Calculated properties

Calculations on 3-hexyne adsorbed on amorphous Al2O3 with 7.2 OH per nm² (coverage 0.45 per nm², intact) with r²SCAN+rVV10 (remark: one small patch, and a learned potential made the glass; the surface is metastable, as it has a lower form; a bond of the surface opens) yield a minimum nonbonded C(ads)···H(surf) distance of 2.12 Å.
Calculations on CH4 adsorbed on OH/H2O-terminated GaN(0001), 3 OH and 1 H2O per 4 top Ga atoms (coverage 0.95 per nm², intact) with r²SCAN+rVV10 (remark: the slab has an unscreened polarization field; the surface is metastable, as it has a lower form) yield a minimum nonbonded C(ads)···H(surf) distance of 2.46 Å and a largest change in C-H bond length on adsorption of 0.003 Å.
With r²SCAN+rVV10, we obtain for HfCp2Me2 adsorbed on amorphous Si3N4 with 4.3 NH2 and 4.3 NH per nm² (coverage 0.86 per nm², intact) (remark: one small patch, and a learned potential made the glass; the surface is metastable, as it has a lower form) a minimum nonbonded C(ads)···H(surf) distance of 2.34 Å and a largest change in Hf-C bond length on adsorption of -0.018 Å.
Calculations on SiMe3Cl adsorbed on hydroxylated rutile SnO2(110), with 4.7 terminal OH and 4.7 bridging OH per nm² (coverage 0.78 per nm², intact) with r²SCAN+rVV10 yield a minimum nonbonded C(ads)···H(surf) distance of 2.54 Å.